## MgCd2Zn5O8 (Pm, no. 6), neutral point defect V_O (site 3 of 8), 32-atom host supercell, chemical potentials taken from the elemental phases
r2SCAN+D3(BJ)-ATM results
defect formation energy: 2.17 eV

## Ca2Ag7Al3 (P2/m), neutral Ca-on-Ag antisite (site 2 of 5), 24-atom cell, from the pure elements
r2SCAN+rVV10 results
remark: doubtful: it includes the strain energy of another functional's geometry
defect formation energy: 0.39 eV

## La6PtSe3S2 (P-1), neutral Se vacancy (site 2 of 2), 36-atom cell, from the pure elements
DFT (r2SCAN) results
defect formation energy: 5.10 eV

## In6Ga2Se7S (P3m1, no. 156), neutral point defect S_Ga (next to 1 In and 3 S), 48-atom host supercell, chemical potentials taken from the elemental phases
r2SCAN+rVV10 results
defect formation energy: 1.84 eV